At the DFT-HSE06 level, WSeTe (space group P3m1, #156) shows a computed band gap of 0.56 eV.

At the WC level, Nb6AlAs (space group Pm-3, #200) (in the Nb6AlSb lattice) shows a computed band gap of 0.00 eV.